| Compound | Space group | Theory | G [GPa] | Tensile modulus [GPa] | Poisson ratio | Density ρ [g cm⁻³] | Inverse volume compressibility [GPa] | Universal elastic anisotropy index | measured |
|---|---|---|---|---|---|---|---|---|---|
| La4AuTe2Se | P2/m, No. 10 | r2SCAN+rVV10 | 26.8 | 70.2 | 0.31 | 7.16 | 61.9 | 1.6 | - |
| CsAsOF4 | P2_1/c, No. 14 | r2SCAN | 8.7 | 22.6 | 0.30 | 4.21 | 18.1 | 1.3 | - |
| Ta5Ru6Rh | Immm, No. 71 | r2SCAN | 104 | 277 | 0.33 | 14.5 | 274 | 0.17 | - |
| MgCoAl4 | Pmma, No. 51 | r2SCAN | 59.3 | 147 | 0.24 | 3.30 | 93.6 | 0.23 | - |
| YMgCu4 | F-43m, No. 216 | r2SCAN | 49.2 | 127 | 0.29 | 6.62 | 103 | 0.16 | - |
| HfZr4Ru | C2/m, No. 12 | r2SCAN | 55.4 | 143 | 0.29 | 8.54 | 115 | 0.21 | - |
| MnCo3Al2 | P4/mmm | r2SCAN | 124 | 304 | 0.22 | 6.87 | 184 | 0.39 | - |
| Pd2CuAu | P4/mmm, No. 123 | r2SCAN | 42.1 | 117 | 0.39 | 13.4 | 172 | 3.4 | - |
| Rh5AgGa4 | P4/mmm, No. 123 | r2SCAN | 80.4 | 212 | 0.32 | 10.7 | 192 | 0.05 | - |
| TiV2Al4 | I4/mmm | r2SCAN | 97.8 | 237 | 0.21 | 4.04 | 137 | 0.31 | - |
| CaMnIn5 | P4/mmm, No. 123 | r2SCAN | 24.7 | 63.0 | 0.27 | 6.52 | 45.8 | 0.27 | - |
| BaY4Ag5 | P4/mmm | r2SCAN | 23.6 | 62.4 | 0.32 | 6.74 | 58.8 | 0.16 | - |
| Sr5AgO6 | C2/m, No. 12 | r2SCAN | 41.7 | 108 | 0.30 | 5.38 | 88.9 | 0.26 | - |
| La2NiCuGe2 | P-6m2, No. 187 | r2SCAN | 40.3 | 105 | 0.30 | 6.96 | 87.0 | 0.08 | - |
| Li3Ca2PaS6 | C2/m, No. 12 | r2SCAN | 22.6 | 57.1 | 0.26 | 3.47 | 39.2 | 1.1 | - |
| IrPt6Zn | C2/m, No. 12 | r2SCAN | 79.5 | 217 | 0.36 | 19.8 | 261 | 0.30 | - |
| Y2Ir5P2 | P4/mmm, No. 123 | r2SCAN | 119 | 298 | 0.25 | 13.7 | 202 | 0.06 | - |
| Ta6MoPd | I4/mmm | r2SCAN | 84.8 | 225 | 0.33 | 15.5 | 219 | 0.27 | - |
| V3Mo2B6 | Cmmm, No. 65 | r2SCAN | 223 | 538 | 0.21 | 6.76 | 305 | 0.05 | - |
| Zr3Mn3Ge2Si | P-62m | r2SCAN | 83.7 | 205 | 0.22 | 6.73 | 124 | 0.27 | - |
| HoAl3 | R-3m, No. 166 | r2SCAN | 59.3 | 143 | 0.20 | 5.38 | 79.0 | 0.33 | HoAl3 (cubic, Pm-3m): density 5.324 g/cm³ (X-ray density) |
| ScAuSi | P-6m2, No. 187 | r2SCAN | 74.0 | 185 | 0.25 | 8.46 | 121 | 0.15 | - |
| ZrVFe | Imma, No. 74 | r2SCAN | 64.6 | 165 | 0.27 | 6.94 | 121 | 0.22 | - |
| K2CaYbBi2 | P-4m2, No. 115 | r2SCAN+rVV10 | 9.9 | 25.4 | 0.28 | 4.95 | 19.1 | 0.76 | - |